{"compound": "amorphous Al2O3 with 7.2 OH groups/nm²", "system": "F atom (bonded to W; one of 6 alike) of intact adsorbed WF6, surface coverage 0.90 nm⁻²", "method": "r²SCAN ΔSCF on r²SCAN+rVV10 geometries", "remark": "not checked against measurements; one small patch, and a learned potential made the glass; the surface is metastable, as it has a lower form; a bond of the surface opens; less sure, as electrons probably drifted into a level that the hole pulls down", "core-level F 1s binding-energy shift (relative to F bonded to W in gaseous WF6) [eV]": -2.46, "final-state (screening) part of the F 1s shift (relative to F bonded to W in gaseous WF6) [eV]": -1.04}
{"compound": "hydroxylated monoclinic HfO2(-111) surface (2.3 terminal OH/nm², 2.3 bridging OH/nm²)", "system": "surface O atom (bonded to H and Hf, and to Hf of the adsorbate; donating an H bond to O; 0.3 Å above the adsorbate-free surface's top heavy atom) beside intact adsorbed Hf(OMe)4, surface coverage 0.76 nm⁻²", "method": "r²SCAN on r²SCAN+rVV10 geometries", "remark": "a bond of the surface opens", "Bader charge of O (ground state) [e]": -1.34, "Bader charge of O (with the core hole, counting its charge) [e]": -0.82}
{"compound": "normal-density amorphous SiO2 generated by bond switching", "system": "one Ar atom, bottleneck of one cell, ring = 8 Si + 8 O, d(bottleneck center–nearest atom) = 2.03 Å in the unperturbed host, guest–host d_min = 2.62 Å for Ar···O", "method": "r²SCAN+rVV10", "remark": "this method missed its lab check on average over such films; the glass is a bond-switching model", "barrier to permeation (highest point of the easiest path through the glass, relative to the free gas) [eV]": 1.21, "barrier to diffusion (highest point of the easiest path through the glass, relative to the lowest site) [eV]": 1.48, "zero-point correction to the barrier to permeation [eV]": 0.02}
{"compound": "isolated Pd atom on free-standing monolayer h-BN with a tetravacancy (one N and its 3 neighbours removed) whose 6 rim sites are occupied by O", "system": "in its adsorbed configuration", "method": "r²SCAN+rVV10", "Bader charge of Pd [e]": 0.06, "Hirshfeld moment of Pd [μB]": 0.00, "net spin moment [μB]": 0, "shortest Pd-O distance [Å]": 2.68, "shortest Pd-B distance [Å]": 3.02}
{"compound": "decomposition of adsorbed Ru(acac)3 to adsorbed Ru(acac)2 and adsorbed acetylacetonate on the ruthenium (0001) surface precovered with 5.0 hydrogen atoms per square nanometer", "system": "1.59 nm² cell, acac: acetylacetonate", "method": "optB88-vdW//rev-vdW-DF2", "remark": "the same calculation in rev-vdW-DF2 missed its lab check on clean surfaces' barriers; the search may have missed a lower arrangement of the layer; DFT didn't follow the whole path; the clean surface's value is doubtful", "energy of the transition state less that on the clean surface, both relative to the gas [eV]": 0.15}
{"compound": "Ir(111) with 1.0×10¹⁴ O/cm² on its terrace", "system": "etch step *IrO + *O → IrO2(g) (the Ir is an adatom, and takes O from the terrace), surface unit cell of 1.02 nm²", "method": "RPBE//r²SCAN+rVV10", "remark": "not checked against measurements; the open-shell product is less sure", "reaction energy (to the separated products) [eV]": 3.04, "desorption energy of the gaseous product [eV]": 2.53}
{"compound": "a-InGaZnO4 (low density, 5.24 g/cc)", "system": "In atom (bonded to 5 O; 3.63 Å from the defect) at interstitial H (charge -1; as H on metal; nearest metals Zn at 1.7 Å, Zn at 1.8 Å, Ga at 3.3 Å, In at 3.5 Å and In at 3.6 Å)", "method": "r2SCAN", "remark": "such values missed their lab check, which had only other elements; a learned potential made the glass; usually not the lowest form at this charge; includes a lasting rearrangement of the glass", "quadrupole coupling C_Q of ¹¹⁵In [MHz]": -338, "field-gradient asymmetry η": 0.29}
{"compound": "In-Ga-Zn oxide (amorphous, 1:1:2 metal atomic ratio)", "system": "O atom (bonded to 1 In and 3 Zn; 2.70 Å from the defect) at an O vacancy (charge +2; the missing O was bonded to 2 In and 2 Zn; nearest metals Zn at 2.1 Å, In at 2.1 Å, In at 2.5 Å, Zn at 2.7 Å and Zn at 3.3 Å)", "method": "r2SCAN", "remark": "such values missed their lab check; a learned potential made the glass", "quadrupole coupling C_Q of ¹⁷O [MHz]": -2.05, "field-gradient asymmetry η": 0.60}